{"compound": "Zn2TeSe", "space_group": "No. 156", "system": "N-for-Se substitution (N(Se)), in the growth that favours it most", "method": "r²SCAN+rVV10 with HSE06 band edges", "formation energy with Fermi level in mid gap [eV]": 1.66}
{"compound": "CuMg2InS4", "space_group": "No. 121", "system": "Ni-for-Mg substitution (Ni(Mg)), in the growth that favours it most", "method": "r²SCAN with HSE06 band edges", "remark": "further charges may be stable", "formation energy with Fermi level in mid gap [eV]": 0.32}
{"compound": "ZnZrNb2O8", "space_group": "P2", "system": "Zn vacancy, in the growth that favours it most", "method": "r²SCAN with HSE06 band edges", "formation energy with Fermi level in mid gap [eV]": 1.46}
{"compound": "Cu2ZnGeTe3S", "space_group": "No. 8", "system": "Cu vacancy (V(Cu)), in the growth that favours it most", "method": "r²SCAN+rVV10 with HSE06 band edges", "formation energy with Fermi level in mid gap [eV]": 0.09}
{"compound": "BeGeAs2", "space_group": "I-42d", "system": "O on As's site, in the growth that favours it most", "method": "r²SCAN with HSE06 band edges", "formation energy with Fermi level in mid gap [eV]": 3.84}
{"compound": "AgBi2InS5", "space_group": "Cmc21", "system": "interstitial H, in the growth that favours it most", "method": "r²SCAN with HSE06 band edges", "formation energy with Fermi level in mid gap [eV]": 0.85}
{"compound": "Mg3ZnO4", "space_group": "No. 221", "system": "Cl-for-O substitution (Cl(O)), site 3d at 0.5 0 0, in the growth that favours it most", "method": "r²SCAN with HSE06 band edges", "formation energy with Fermi level in mid gap [eV]": 2.62}
{"compound": "PbAs2O6", "space_group": "No. 162", "system": "O vacancy (V(O)), in the growth that favours it most", "method": "r²SCAN with HSE06 band edges", "remark": "further charges may be stable", "formation energy with Fermi level in mid gap [eV]": 2.22}